Computed values

At the ωB97M-V/SMD//B3LYP-D4 with no outer waters level, the aqueous conversion of [Pb(C2H5O7P2)(H2O)3]⁻ (roughly square pyramidal, singlet, ligand bound by 2 phosphoryl O, protonated at alcohol O and phosphoryl O) to [Pb(C2H5O7P2)]⁻ (trigonal pyramidal, singlet, ligand bound by 3 phosphoryl O, protonated at alcohol O and phosphoryl O) (balanced by liquid water; ligand, in any protonation state: 1-hydroxyethane-1,1-diphosphonate) (remark: not checked against measurements) shows a standard free energy change ΔG° at 25 °C of -25.6 kJ/mol. At the PBE0-D3(BJ)/SMD//B3LYP-D4 with no outer waters level, the aqueous conversion of [Sn(HSO4)(SO4)(OH)(H2O)3] (octahedral, singlet, ligand bound by 2 sulfuryl O, protonated at sulfuryl O) to [Sn(SO4)2(H2O)4] (octahedral, singlet, ligand bound by 2 sulfuryl O) (balanced by liquid water; ligand, in any protonation state: sulfate) (remark: not checked against measurements) shows a standard free energy change ΔG° at 25 °C of 5.5 kJ/mol.